Computed values

According to PBEsol, Co3Pt in Pm-3m has an electronic density of states near the Fermi level (within about 0.2 eV) of 1.214 states/eV per atom, a mean Fermi velocity ⟨v_F⟩ of 3.293 10⁵ m/s, a spin polarisation in the vicinity of the Fermi level of -63.70 % and a maximum local spin moment of 1.728 Bohr magnetons.
At the r2SCAN level, a (100)-oriented TiMoC surface in I-4m2 (thickness t = 4.2 Å) shows an electronic density of states near the Fermi level (within about 0.2 eV) of 0.628 states/eV per atom.
According to LDA, an atomically thin sheet of MoReS4 in C2/m (thickness 1 layer) has an electronic density of states near the Fermi level (within about 0.2 eV) of 0.474 states/eV per atom.
According to r²SCAN+D3(BJ)-ATM, C54 TiGe2 in Fddd has an electronic density of states near the Fermi level (within about 0.2 eV) of 0.330 states/eV per atom.